InCuO in P2/c, #13
functional: DFT-PBEsol
volume: 16.9 Å3/atom

GeSSe in P3m1, -0.5% uniaxial strain along [1-100]
functional: PBE+D3
volume: 21.6 Å3/atom